DFT results

HgTl2PbBr4 (#12) was studied in r²SCAN, where its d_min(Tl–first shell) equals 3.199 Å and its maximum first-shell Tl–neighbour separation r_max equals 3.523 Å.